Simulation summary

We ran SCAN on PdFe [R-3m] and found that its total magnetic moment per atom is 1.65 μB per atom. In the lab, PdFe (disordered fcc, Fm-3m) shows a saturation moment per atom of 1.5 μB (298 K, atomically disordered). When Zn₂VAs₂O₉ [I4cm] is calculated with PBE+U, the a-axis lattice constant is 9.261 Å and the length of lattice vector c is 9.666 Å. We ran PET-OMAD-S+D3(BJ) (machine-learned potential) on HfZr2SnS8 [C2/m] (+1.5% biaxial strain in the (001) plane) and found that its strain-induced change in total energy is 2.973 meV per atom and its mean in-plane stress (negative in compression) is 1.458 GPa. When KYTi₂O₆ [Cm] (in the unit cell of KLaTi₂O₆) is calculated with HSE06, the computed Eg is 3.68 eV. When Fe₅Pt₃Ni₂ [P4/mmm] ((100) in-plane biaxial strain of -4.5%) is calculated with SevenNet-0 (machine-learned potential), the strain-induced change in total energy is 42.57 meV per atom and the mean in-plane stress (negative in compression) is -11.90 GPa. We ran PBEsol on LiNbO3-type MgSiO₃ and found that its computed Eg is 5.02 eV. In the lab, MgSiO3 (enstatite, Pbca) shows a band gap of 8.8 eV (300 K, normal-incidence specular reflectance). When ordered Ga₀.₇₅Al₀.₂₅Sb₀.₅As₀.₅ [Cm] is calculated with PBE (remark: without LO-TO splitting), the highest-frequency Γ mode without LO–TO splitting is 339 cm-1. We ran PBE on a sheet of NbSSe (remark: doubtful) and found that its work function Φ is 5.73 eV.